SevenNet-0 (machine-learned potential) predicts that Ni incorporated on the Zn sublattice (site 4 of 5) in Sr2CuZn7 (C222) (substitution level 1/21) has a ΔE_sub of 0.08 eV. r2SCAN meta-GGA predicts that Rh incorporated on the Si sublattice in 2H-silicon carbide (substitution level 1/36) has a theoretical energy separation between the highest filled and lowest empty states of 0.000 eV.